Compound, Symmetry, Case, Method, Remark, Result
AlIn6P5Sb2, R3m, +2.4% biaxial strain parallel to (0001), DFT (r2SCAN), -, ΔE vs. the undeformed cell 11.71 meV atom⁻¹; average in-plane stress (tensile positive) 2.769 GPa
intermetallic Ru3RhCo6, P3m1, "+4.5% strain along the [1-100] axis, no transverse cell relaxation", SevenNet-l3i5 (machine-learned potential), -, "ΔE vs. the undeformed cell 23.73 meV atom⁻¹; uniaxial stress (+ tensile, − compressive) 12.79 GPa"
Ag3Cu5, P2/m, +1.5% biaxial strain in the (001) plane, DFT (r2SCAN), -, ΔE vs. the undeformed cell 1.768 meV atom⁻¹; average in-plane stress (tensile positive) 1.534 GPa
TiIn2AlO6, R3, "+2% biaxial strain in the (0001) plane, other dimensions held", MACE-MPA-0 (machine-learned potential), -, ΔE vs. the undeformed cell 11.37 meV atom⁻¹; average in-plane stress (tensile positive) 7.774 GPa
magnesium mercury sulfide (MgHg2S3), Cc, +2.4% [010] uniaxial strain, DFT (PBEsol), -, "ΔE vs. the undeformed cell 1.998 meV atom⁻¹; uniaxial stress (+ tensile, − compressive) 1.120 GPa"
CoNi4Cu3, P2/m, -1% biaxial strain in the (001) plane, PET-OMat-S (machine-learned potential), -, ΔE vs. the undeformed cell 2.700 meV atom⁻¹; average in-plane stress (tensile positive) -3.985 GPa
InBi2O4F, C2/m, -1.6% biaxial strain parallel to (001), PBEsol+D3(BJ), -, ΔE vs. the undeformed cell 4.521 meV atom⁻¹; average in-plane stress (tensile positive) -3.468 GPa
strontium copper oxide (SrCuO2), Cmcm, shear strain of +1.12% between the [001] and [100] directions, PET-OMAD-S (machine-learned potential), -, ΔE vs. the undeformed cell 0.181 meV atom⁻¹; shear stress component 0.363 GPa
intermetallic Nb15V, Cmmm, shear strain of +4.5% between the [001] and [100] directions, GFN1-xTB (tight binding), -, ΔE vs. the undeformed cell 5.333 meV atom⁻¹; shear stress component 2.274 GPa
intermetallic Ti3Cu4, I4/mmm, -1.5% [110] uniaxial strain, EAM (force field), doubtful: it relaxed to a cell whose proportions differ from the given one's by over 8%, "ΔE vs. the undeformed cell 0.998 meV atom⁻¹; uniaxial stress (+ tensile, − compressive) -1.460 GPa"
NaSbS2, C2/m, -1.5% biaxial strain parallel to (001), DFT (PBEsol), doubtful, ΔE vs. the undeformed cell 3.760 meV atom⁻¹
ZrVCu2Ga4, P4mm, +3% uniaxial strain along [100], PET-OMat-S (machine-learned potential), -, "ΔE vs. the undeformed cell 4.260 meV atom⁻¹; uniaxial stress (+ tensile, − compressive) 3.017 GPa"
intermetallic TiNb3Ga4, Pmm2, "+3% biaxial strain in (001), no Poisson relaxation", PET-MAD-S 1.6 (machine-learned potential), -, ΔE vs. the undeformed cell 28.33 meV atom⁻¹; average in-plane stress (tensile positive) 8.650 GPa
intermetallic Fe3Pd3Mn2, Pmmm, -0.8% biaxial strain parallel to (001), PET-OMat-S (machine-learned potential), not the ground state, ΔE vs. the undeformed cell 1.316 meV atom⁻¹; average in-plane stress (tensile positive) -1.925 GPa
manganese aluminum germanide (MnAl2Ge), Cmcm, +3% biaxial strain parallel to (010), PET-OMat-S (machine-learned potential), doubtful: it relaxed to a cell whose proportions differ from the given one's by over 8%, ΔE vs. the undeformed cell 14.01 meV atom⁻¹; average in-plane stress (tensile positive) 4.628 GPa
antiperovskite Ba3SnO, Pm-3m, +3.6% biaxial strain in the (110) plane, DFT (PBEsol), -, ΔE vs. the undeformed cell 20.62 meV atom⁻¹; average in-plane stress (tensile positive) 2.836 GPa